monoclinic SiH₄ (C2/c, #15), under 6 GPa | HSE06+D3 | calculated minimum direct band gap 6.529 eV | median optical transition energy E_med 9.515 eV
rhombohedral HgRb₂Cs₂Sb₂ (R3̄m, #166) | HLE16 | one-third of the trace of the high-frequency dielectric tensor 4.101 | static refractive index n(0) averaged over directions 2.025
cubic AlCs₃F₆ (Fm3̄m, #225) | PBE0 | calculated minimum direct band gap 9.194 eV
In6P2AsSb3 (P3m1) | PBEsol+D3(BJ) | cell volume per atom 30 Å³/atom
trigonal Al₆Te₂Se₃S (P3m1, #156), under biaxial strain of +2% in the (0001) plane, other dimensions fixed | r2SCAN+D3(BJ) | effective mass of electrons 0.44 m₀
tetragonal NbTaY₂Si₂ (P4̄m2, #115) | r²SCAN | DOS near E_F (about ±0.2 eV) 0.978 states/eV per atom
C12H12CrO6 (R3) | HSE06+D3(BJ) | calculated E_gap 4.4 eV
orthorhombic ZnPb₃S₄ (Pmm2, #25) | PBEsol | cell volume per atom 24 Å³/atom
hexagonal In₃Pd₂Gd (P6/mmm, #191) | mBEEF | DOS near E_F (about ±0.2 eV) 0.445 states/eV per atom | near-E_F spin polarization -14.85 % | max. atomic spin moment m_s 6.941 μB
orthorhombic SnLi₈GeO₈ (Amm2, #38), applied [010]–[001] shear of +4.5% | HSE06 | calculated minimum direct band gap 5.040 eV | median optical transition energy E_med 11.61 eV
monoclinic C₅H₅ClIAs (P2₁/m, #11) | r2SCAN+D3(BJ) (remark: doubtful) | effective mass of electrons 1.67 m₀
tetragonal MnSrSb₂ (P4/nmm, #129) | r2SCAN+SOC | magnetic moment 0.0 μB/atom
BaHfSb2O8 (C2/m), -1.5% biaxial strain in the (001) plane | MACE-MPA-0+D3(BJ) (machine-learned potential) | strain energy per atom 2.425 meV per atom | mean in-plane stress (negative in compression) -1.528 GPa
tetragonal AlGaPd₂Co₂Mn₂ (P4̄m2, #115) | PBEsol | E_f -0.3 eV per atom
monoclinic InCuSe₂ (C2/m, #12), P2/m atomic arrangement with 50% mixed pairs | HSE06 (remark: doubtful: it includes the strain energy of another functional's geometry) | energy relative to the R3̄m ordering 0.009 meV per atom
monoclinic K₄CuAgSbBi (Cm, #8), uniaxially strained by +0.5% along [001] | GW (G₀W₀@r2SCAN) | calculated minimum direct band gap 1.967 eV
SrCaPt4Sb4 (P4mm), +1.5% biaxial strain in the (001) plane | OFR2 (remark: doubtful) | DOS near E_F (about ±0.2 eV) 0.510 states/eV per atom | strain energy per atom 2.511 meV per atom
trigonal In₃Al₃Sb₄As₂ (P3m1, #156) | r²SCAN | ρ 4.906 g/cc | mean nearest-neighbour (NN) spacing 2.643 angstrom | lattice parameter a 4.390 angstrom | length of lattice vector c 21.54 angstrom | average distance from the In site to its first coordination shell 2.733 angstrom
tetragonal CuCo₂Nb₃ (P4/mmm, #123) | r²SCAN | ρ 8.985 g/cc | mean nearest-neighbour (NN) spacing 2.661 angstrom | lattice parameter a 2.751 angstrom | length of lattice vector c 11.24 angstrom | average distance from the Nb site to its first coordination shell 2.829 angstrom
rhombohedral Ga₂Al₅As₄Bi₃ (R3m, #160) | PET-OMAD-S (machine-learned potential) | B_0 52 GPa
monoclinic Ag₃P₁₁ (Cm, #8) | mTASK | calculated E_gap 1.3 eV
4H-SiC, applied [11̄00]–[112̄0] shear of +4.5% | LDA (VWN) | calculated E_gap 1.7 eV; vs lab value: unstrained SiC (4H, P63mc): band gap = 3.1 eV (298 K)
orthorhombic AuEu (Cmcm, #63) | PET-OMat-S (machine-learned potential) | cell volume per atom 28 Å³/atom
LiZrRhPb (F-43m) | HSE06 | calculated E_gap 1.6 eV